BaRhH$_3$ (Pm$\bar{3}$m, no. 221) was studied in r²SCAN, where its average volume per atom equals 11.9 A^3/atom.
Within r²SCAN, RbAlF$_4$ (P4/mmm, no. 123) is found to have an ion-clamped dielectric constant of 2.01.
Within r²SCAN, Ca$_2$Al$_7$Si (P4mm, no. 99) is found to have a mass density of 2.40 g/cm^3, a formation energy with respect to competing phases of 29 meV per atom, a cohesive energy per atom of 3.62 eV atom⁻¹ and a Fermi-level density of states of 0.35 per eV per atom.
Within r²SCAN, PbZn(BO$_3$)Br (P3, no. 143) is found to have a mass density of 4.96 g/cm^3, a formation energy with respect to competing phases of 15 meV per atom and a cohesive energy per atom of 4.74 eV atom⁻¹.